Compound & Space group & Case & Method & Defect formation enthalpy ΔH$_f$ [eV] \\
\hline
Ca16 Sb2 Si3 Te7 & Pm, no. 6 & V$_\text{Te}^{0}$ center, μ_Te at the Te-rich limit & r2SCAN+rVV10 & 4.39 \\
O5 V2 & P4/n, no. 85 & Va$_\text{O}^{0}$ center, μ_O at the O-rich limit & r²SCAN & 2.18 \\
La2Pd2Se & P-3m1 & neutral Se vacancy, Se-rich & r²SCAN & 4.63 \\
Cs2 O4 Te1 & Pnma, no. 62 & V$_\text{O}^{0}$ center, μ_O at the O-rich limit & r2SCAN+rVV10 & 1.21 \\
In2 Pt3 Sb1 Zr3 & Imm2, no. 44 & V$_\text{In}^{0}$ center, μ_In at the In-rich limit & r²SCAN & 2.91 \\
Ac2Si2S7 & P21/c & neutral Si vacancy, Si-rich & r²SCAN & 3.64 \\
bismuthinite (Bi$_2$S$_3$) & Pnma, no. 62 & V$_\text{Bi}^{0}$ center, μ_Bi at the Bi-rich limit & r2SCAN+rVV10 & 2.99 \\
Fe1 Ni1 Pt2 & P4/mmm, no. 123 & V$_\text{Fe}^{0}$ center, μ_Fe at the Fe-rich limit & r²SCAN & 1.42 \\